Crystal & Symmetry & Case & Method & Remark & Result \\
\hline
Ga2Al≡N• dangling-bond center near the Al$_2$O$_3$/Al$_{0.25}$Ga$_{0.75}$N(0001) interface & - & 1.1 Å into the Al0.25Ga0.75N from interface 2, the N face, (000-1), of Al0.25Ga0.75N against Al2O3, total charge 0, reaction: N• + H2 → N-H + H & HISS & one path at one site in one model; a doubtful saddle; no saddle lies above both ends; not checked against measurements & E$_a$,rev 0.52 eV \\
Cu$_2$O(100) with bridging OH at an areal density of 5.6/nm², standing in for copper's native oxide & - & reaction O-H* + Mo(NtBu)2(NMe2)2 → O-Mo(NtBu)2(NMe2)* + HNMe2 (Mo(NtBu)2(NMe2)2 = bis(tert-butylimido)bis(dimethylamido)molybdenum), 1.43 nm² of surface per supercell & optB88-vdW//r2SCAN+rVV10 & not checked against measurements & ΔE$_{rxn}$ (separated reactants → adsorbed products) -1.99 eV; ΔE, separated reactants → separated products -1.52 eV; desorption energy E$_{des}$ of the gas-phase product 0.47 eV \\
CuBr-loss channel giving CuBr⁻ in gas-phase DEA to (CuBr)2 & - & - & ωB97M-V//ωB97X-D3(BJ) & not checked against measurements & thermodynamic threshold energy at 0 K 0.95 eV \\
SiH$_2$I adsorbate on a tetragonal MoSi$_2$(112) slab with Si termination and a pre-existing Mo adlayer of 19.4 atoms nm⁻² & - & slab area 1.24 × 10⁻¹⁴ cm² per cell & optB88-vdW//rev-vdW-DF2 & the same calculation in rev-vdW-DF2 missed its lab check on clean surfaces; the surface itself rearranges; an adsorbed state may be short-lived & E$_{form}$ (ref. SiH$_4$(g), HI(g), H$_2$(g)) -3.43 eV; ΔΔE_ads vs. clean surface (positive = weaker binding) -1.66 eV \\
non-crystalline SiO$_2$ carrying 4.1 Si-CH$_3$ terminations per nm² of surface & - & C atom (bonded to 3 H and N; one of 2 alike) of intact adsorbed 1,3-dimethylimidazol-2-ylidene, surface concentration Γ = 0.69 nm⁻² & HSE06 ΔSCF on r2SCAN+rVV10 geometries & not checked against measurements; one small patch, and a learned potential made the glass & core-level C 1s binding-energy shift (relative to C bonded to 3 H and N in gaseous IMe) -0.45 eV \\
atomic H adsorbed on Cu(111) & - & - & r2SCAN+rVV10//rev-vdW-DF2 & the same calculation in rev-vdW-DF2 missed its lab check & formation energy relative to H$_2$(g) -0.36 eV \\
gaseous InCl2(OSiMe3) & - & name: dichloro(trimethylsiloxo)indium & ωB97X-D3(BJ) & - & minimum In–Cl distance between central atom and ligand 2.286 Å; maximum In–Cl distance (central atom to ligand) 2.297 Å; distance between the indium and oxygen atoms 1.940 Å; bond angle ∠(Cl–In–Cl) 119 deg; smallest Cl–In–O bond angle 120 deg; θ$_{max}$(Cl–In–O) 121 deg \\
gas-phase reaction SiCl3N(C(CH3)(NCH3))(CH3) → SiCl3N(C(CH3)(N))(CH3) + CH3 & - & - & CCSD(T)//PBE0-D3(BJ) & not checked against measurements & ΔH$_r$(T = 298 K) 346.2 kJ mol⁻¹ \\
Si$_{32}$P$_4$O$_{74}$ supercell representing PSG with Si/P = 8 & - & one NH3 molecule, at one cell's bottleneck, in a ring of 11 Si, 1 P and 12 O atoms, centred 1.79 Å from the nearest atom of the undisturbed glass, closest contact N to Si 1.94 Å, at the transition state & r2SCAN+rVV10 & the glass is a bond-switching model & rigid-host harmonic frequency ω of guest mode 7 (in descending order of frequency) 890 1/cm; rigid-host harmonic frequency ω of guest mode 8 (in descending order of frequency) 720 1/cm; rigid-host harmonic frequency ω of guest mode 9 (in descending order of frequency) 470 1/cm; rigid-host harmonic frequency ω of guest mode 10 (in descending order of frequency) 360 1/cm; rigid-host harmonic frequency ω of guest mode 11 (in descending order of frequency) 200 1/cm \\
alpha-alumina & R$\bar{3}$c & N atom occupying an O lattice site complexed with a Ge atom occupying an Al lattice site (NO–GeAl), charge state 0 & r2SCAN & such values missed their lab check & O 1s E$_B$(defective) − E$_B$(pristine) in the initial-state picture for an atom 3.3 Å from the defect centre -0.20 eV; O 1s E$_B$(defective) − E$_B$(pristine) in the initial-state picture for an atom 3.4 Å from the defect centre -0.20 eV \\
HNMe2 adsorbed on amorphous Si3N4 with 4.3 NH2 and 4.3 NH per nm² & - & undissociated, 0.86 molecules/nm² & ωB97M-V//r2SCAN+rVV10 & not checked against measurements; one small patch, and a learned potential made the glass; the surface is metastable, as it has a lower form & E$_{slab}$+ads − E$_{slab}$ − E$_{ads}$,free -0.80 eV \\
InGaZnO$_4$ (IGZO) & P2/m & H in an interstitial position complexed with F in an interstitial position (H$_{i}$–F$_{i}$), ordered cation arrangement, net magnetization 1 μB (q = +1), 0 μB (q = 0) & r2SCAN + one-dimensional multiphonon theory with HSE06 coupling & the same atoms are lower as another defect; one charge would lose its carrier to a band; the carrier changes its orbital on the way; other routes probably dominate; such values missed their lab check badly, and real capture can be far faster & direct multiphonon electron capture cross-section at room temperature, charge state +1 3e-17 cm² \\